Simulation summary

Formula & Space group & Theory & Remark & Calculated excess of the least direct gap over the band gap by G0W0, before the exciton [eV] \\
\hline
NaNd(CO3)2 & Pmc21 & G0W0@r2SCAN & 4f levels left out & 0.15 \\
O9P2Te2 & Cc & G0W0@r2SCAN & - & 0.02 \\
CaN2Zr & R-3m & G0W0@r2SCAN & - & 0.70 \\
hexagonal GaO3Y & P6_3cm & G0W0@r2SCAN & - & 0.00 \\
In2P2Sr & P6_3/mmc & G0W0@r2SCAN & - & 0.00 \\
SrAl2O4 (strontium aluminate) & P2_1 & G0W0@r2SCAN & - & 0.08 \\
AgInS5Zn3 & P1 & G0W0@r2SCAN & - & 0.00 \\
titanium dioxide-II & Pbcn & G0W0@r2SCAN & - & 0.09 \\
Mg3MoO6 & R3 & G0W0@r2SCAN & - & 0.18 \\
Ce2Nd2O7 & Fd-3m & G0W0@r2SCAN & 4f levels left out & 0.14 \\
gahnite (zinc aluminate) & - & G0W0@r2SCAN & - & 0.02 \\
O3Sn2Sr & Pcca & G0W0@r2SCAN & - & 0.18 \\
MgO3Pt & R-3 & G0W0@r2SCAN & - & 0.11 \\
Ag3Hg2In3Te8 & P-4 & G0W0@r2SCAN & - & 0.00 \\
Ba2O5Sc2 & Ima2 & G0W0@r2SCAN & - & 0.00 \\
Tl2Te3O7 & P-1 & G0W0@r2SCAN & - & 0.05 \\
SnGeO4 & P21/c & G0W0@r2SCAN & - & 0.00 \\
As2SeTe2 & R-3m & G0W0@r2SCAN & - & 0.00 \\
BaO4Sn3 & P-62c & G0W0@r2SCAN & - & 0.00 \\
SrAl2As2O7 & R32 & G0W0@r2SCAN & - & 0.06 \\
chalcopyrite silver indium telluride & - & G0W0@r2SCAN & - & 0.00 \\
CaAl2O4 (monocalcium aluminate) & P2_1/m & G0W0@r2SCAN & - & 0.00 \\
MgO5Zr2 & Cmcm & G0W0@r2SCAN & - & 0.12 \\
Ba2V2O7 (barium pyrovanadate) & P-1 & G0W0@r2SCAN & - & 0.03 \\
Al2MoO6 & P42/mnm & G0W0@r2SCAN & - & 0.00 \\
GaO6Sc3 & R-3 & G0W0@r2SCAN & - & 0.08 \\
Ca5Ge3O11 & P-1 & G0W0@r2SCAN & - & 0.00 \\
GaIn3O6 & R-3 & G0W0@r2SCAN & - & 0.11 \\
tetragonal scheelite BVO & - & G0W0@r2SCAN & - & 0.07 \\
benitoite-type BaO9Si4 & - & G0W0@r2SCAN & - & 0.22 \\
Cs2F5Ga & P4/mmm & G0W0@r2SCAN & - & 0.19 \\
AlO3Sb & R3m & G0W0@r2SCAN & - & 0.00 \\